Simulation summary

monoclinic HfO2 in P21/c, complex formed by Hf-site Si and Hf-site Ti (SiHf–TiHf), charge state 0; DFT (r2SCAN) (remark: such values missed their lab check); O 1s binding energy shift relative to defect-free bulk in the initial-state approximation (single atom 1.3 Å from the defect centre): 0.04 eV; O 1s binding energy shift relative to defect-free bulk in the initial-state approximation (single atom 1.9 Å from the defect centre): 0.26 eV; O 1s binding energy shift relative to defect-free bulk in the initial-state approximation (single atom 2.1 Å from the defect centre): 0.60 eV; O 1s binding energy shift relative to defect-free bulk in the initial-state approximation (single atom 2.2 Å from the defect centre): 0.25 eV; O 1s binding energy shift relative to defect-free bulk in the initial-state approximation (single atom 2.6 Å from the defect centre): -0.02 eV; O 1s binding energy shift relative to defect-free bulk in the initial-state approximation (single atom 2.9 Å from the defect centre): 0.08 eV
gaseous AsCl(OiPr), name: chloro(isopropoxo)arsenic; ωB97M-V//ωB97X-D3(BJ) (remark: not checked against measurements); adiabatic IP: 7.50 eV
hexagonal La2O3 in P-3m1, La-site Be (BeLa); DFT (r2SCAN); beryllium Bader net charge at a total defect charge of +2: 1.76 e; beryllium Bader net charge at a total defect charge of +1: 1.75 e; beryllium Bader net charge at a total defect charge of -1: 1.75 e
zinc-blende BP, interstitial Ti (Ti_i), defect charge +1, spin magnetic moment 3 μB; DFT (r2SCAN); Ti self-force constant (same in all directions): 29.2 eV/Å²
amorphous oxide of In and Ga in the atomic ratio 1:2, In atom (bonded to 5 O; 2.54 Å from the defect) at interstitial H (charge -1; as a hydroxyl; nearest metals In at 2.5 Å, In at 2.5 Å, In at 2.5 Å, Ga at 2.9 Å and Ga at 3.1 Å); DFT (r2SCAN) (remark: such values missed their lab check, which had only other elements; a learned potential made the glass; metals trap two of the electrons, and in HSE06 such forms are almost never as stable as charge +1; includes a lasting rearrangement of the glass); ¹¹⁵In quadrupolar coupling constant C_Q: 186 MHz; electric-field-gradient (EFG) asymmetry η: 0.58
germanium (100)-(2×1) surface whose dimers each carry one OH and one H, with OH always on the same side of the row, etch step (*Ge)2(*GeH)Ge(OH) + H2O(g) + H2O(g) → (*Ge)(*GeH)Ge(OH)2 + *GeH + H2O(g) (H2O breaking the Ge-Ge back bond, with a second H2O as the proton's relay), the Ge whose 2.45 Å bond is severed, initially bonded to O (1.80 Å) and Ge (2.44, 2.45, 2.52 Å), simulation cell of 1.28 nm²; r2SCAN+rVV10 (remark: its k-points omit Γ, so the gap may be too wide); lowest unoccupied eigenvalue of the reacted slab, referenced to the vacuum level, with no gas-phase products present: -3.71 eV
SiClOCH3(ads) → CH3O(ads) + SiCl(ads) on HfSi(210) (Si termination, cell axes b < c < a); rev-vdW-DF2 (remark: this method missed its lab check); activation energy (Ea) relative to the adsorbed reactant state: 0.56 eV
Zn-site-doped ZnO (P63mc, [Mo]/([Mo]+[Zn]) = 6.25%, N_Mo = 2.6×10²¹ cm⁻³), neutral dopants in periodic images, cell of undoped host at r2SCAN, Cs, no SOC; HSE06 on r2SCAN geometries (remark: this method missed its lab check; another form is close in energy, and other methods may prefer it); Moss–Burstein shift from rigid-band filling of the pure host to the same electron concentration: 1.999 eV; rigid-band electron optical effective mass of the undoped host at equal carrier density: 0.550 m_0; ħω_p (unscreened, undoped host in the RBA, equal electron density): 2.57 eV
InP, In-on-P antisite (InP), charge -1, spin 1/2, about Cs symmetry, nucleus: In with 4 In at 2.63 to 2.79 Å, part of the defect and with the most spin; r2SCAN on HSE06 geometries (remark: the isotropic part lacks core polarization; in a test radical the isotropic part was over 25% off the all-electron value); isotropic hyperfine coupling constant a_iso for ¹¹⁵In: -166 MHz; axial hyperfine parameter b for indium-115 (with A∥ = a + 2b): 140 MHz
Er-substituted polar orthorhombic ZrO2 with Er on 6.25% of cation sites and 1.56% of the O sites vacant to compensate it, in-plane cell vectors of the polar phase's (001) plane scaled by -2% biaxial strain, own orientation of lowest energy, one special quasi-random Zr30Er2O63 cell; DFT (LDA) (remark: not checked against measurements); energy relative to the polar orthorhombic Pca2_1 film: -25.3 meV per formula unit
HfZrO4 in Pc, complex formed by Hf-site Ga and Hf-site W (GaHf–WHf), polar orthorhombic phase, Hf and Zr in alternate (001) planes, charge -1, spin 1, about C1 symmetry, nucleus: Zr with 7 O at 2.02 to 2.31 Å, 3.41 Å from the atom with the most spin; PBEsol on HSE06 geometries (remark: not checked against measurements); ⁹¹Zr nuclear quadrupole coupling constant (NQCC): -25.9 MHz
SiMe3Cl adsorbed on bare tetragonal SrTiO3(001), TiO2-ended, undissociated, 0.83 molecules/nm²; r2SCAN+rVV10 (remark: not checked against measurements; the real surface's reconstruction is left out; at best metastable, as a reacted form is lower in r2SCAN+rVV10); electronic adsorption energy ΔE_ads, exothermic negative: -0.81 eV